Computed values

| formula | space group | theory | remark | result |
|---|---|---|---|---|
| ZrBi₃ | Cmcm, no. 63 | r²SCAN+rVV10 | - | 4d-projected electron count per Zr site in the occupied bands 3.2; zirconium 4d band centre (filled states only, Fermi level at zero) -1.97 eV; 6s-projected electron count per Bi site in the occupied bands 1.8; bismuth 6s band centre (filled states only, Fermi level at zero) -11.04 eV; 6p-projected electron count per Bi site in the occupied bands 3.2; bismuth 6p band centre (filled states only, Fermi level at zero) -2.89 eV |
| Sc₂MgHfRh₄ | R3̄m, no. 166 | r2SCAN meta-GGA | - | C11 248 GPa; C12 108 GPa; C13 110 GPa; C33 248 GPa; C44 70.7 GPa; C14 4.1 GPa |
| CuZr6N4 | Cmcm | r2SCAN meta-GGA | - | mean net atomic charge of Cu from Bader analysis -1.95 e; mean net atomic charge of Zr from Bader analysis 1.64 e; mean net atomic charge of N from Bader analysis -1.97 e |
| ScIrZn2 | I4/mmm | r2SCAN meta-GGA | - | C11 199 GPa; C12 138 GPa; C13 122 GPa; C33 167 GPa; C44 93.6 GPa; C66 58.9 GPa |
| C6H4O4N2·2H2O | P-1 | HSE06 hybrid DFT | - | calculated minimum vertical gap between the valence and conduction bands 3.98 eV; calculated band gap including spin-orbit coupling 3.91 eV |
| C5H7Br2ClN2O | P21/c | r²SCAN+rVV10 shifted to the HSE06 gap | - | refractive index n for 589 nm light polarised at 35° to the c axis 1.58; nb(589 nm) 1.95; RI at 589 nm (vibration direction 30° from a) 2.01 |
| UPd2Si2 | I4/mmm | r2SCAN meta-GGA | - | minimum Si–Si interatomic distance 2.33 Å; closest Pd–Si contact distance 2.48 Å; closest U–Si contact distance 3.12 Å |
| Y₄Ni₂InSi₄ | C2/m, no. 12 | r2SCAN meta-GGA | metallic, and in good metals electrons carry most of the heat | K/μ 1.48; P-wave velocity VP 5.88 km s⁻¹; transverse sound velocity 3.51 km s⁻¹; mean sound speed 3.88 km s⁻¹; characteristic Debye temperature Θ 433 K; minimum lattice contribution to the thermal conductivity 1.0 W/m·K |
| Ba3SeF3 | R-3 | r²SCAN+rVV10 | - | linear pressure coefficient of Eg -16.7 meV/GPa; calculated bandgap volume deformation potential αV 0.69 eV; calculated volume deformation potential of the minimum direct band gap 0.69 eV; bulk modulus (K) 41.4 GPa |
| CaAlSiH | P3m1, no. 156 | r²SCAN shifted to the HSE06 gap | - | calculated blueshift of the absorption onset from the bandgap 0.80 eV; direct absorption edge (α = 10 μm⁻¹) 2.10 eV; α at 589 nm (direct transitions only) 10 per μm; ideal solar cell efficiency η (thickness L = 0.5 μm, direct absorption) 12.0 % |
| C14H10FNOS | P-1 | HSE06 hybrid DFT | - | calculated energy band gap 3.3 eV |
| BaMgAgAl | R3m, no. 160 | r2SCAN meta-GGA | - | spectral width of the hyperbolic regime 0.00 eV; average interband contribution to Im(ε) in the 800–2500 nm range 32 |
| Zr5BN4 | I4/m | r2SCAN meta-GGA | - | C11 475 GPa; C12 127 GPa; C13 111 GPa; C33 507 GPa; C44 149 GPa; C66 159 GPa |
| Na2NpVO6 | C2/m | r2SCAN meta-GGA | - | electron effective mass at 8° from the normal to the bc plane 1.0 m_0; electron effective mass along b 4.0 m_0; electron effective mass in a direction tilted 8 degrees from the c axis 4.2 m_0 |
| SbO(SO₄) | P1̄, no. 2 | r2SCAN meta-GGA | - | mean net atomic charge of Sb from Bader analysis 2.67 e; mean net atomic charge of S from Bader analysis 4.09 e; mean net atomic charge of O from Bader analysis -1.35 e |
| Ra2ZnReO6 | Fm-3m | r2SCAN meta-GGA | - | absolute local spin moment on Re including SOC 0.45 Bohr magnetons; total spin magnetic moment with spin-orbit coupling 0.96 μB per formula unit |
| MgB | R3̄m, no. 166 | r2SCAN meta-GGA | - | plasma energy ħω_p 5.75 eV; Fermi-surface rms average of vF 8.29 ×10⁵ m/s; product of resistivity and mean free path 13.7 ×10⁻¹⁶ Ω m²; minimum plasma frequency 4.95 eV; maximum plasma energy ħω_p 6.11 eV; best-axis ρλ 12.3 ×10⁻¹⁶ Ω m² |
| Y5Ni2Ge | I4/mcm | r2SCAN meta-GGA | - | volume-normalized absorption cross section of a small nanosphere in water (400–700 nm) 19 μm²/μm³; volume-normalized absorption cross section of a small nanosphere in water (700–1350 nm) 5.8 μm²/μm³ |
| silver jarosite (AgFe₃(SO₄)₂(OH)₆) | - | HSE06 hybrid DFT | - | calculated energy band gap 3.5 eV |
| ZrAl3-type MnPd₃ | - | r2SCAN meta-GGA | - | spectral width of the hyperbolic regime 0.00 eV; average interband contribution to Im(ε) in the 800–2500 nm range 49 |
| Ta₄W₅ | P3̄m1, no. 164 | r2SCAN meta-GGA | - | enthalpy of formation -0.1 eV per atom |
| K2Mo(BO3)2 | P-1 | r²SCAN+U | - | atomic volume 12 Å3/atom |
| La4Mn5Si4O22 | C2/m | r²SCAN+U | - | 3p-projected electron count per Si site in the occupied bands 0.9; occupied Si 3p band centre relative to the VBM -5.84 eV; 2p-projected electron count per O site in the occupied bands 5.0; occupied O 2p band centre relative to the VBM -4.07 eV |
| C₁₆H₁₂NiO₁₂ | P1̄, no. 2 | r²SCAN+rVV10 | - | average electron effective mass 3.10 m_0 |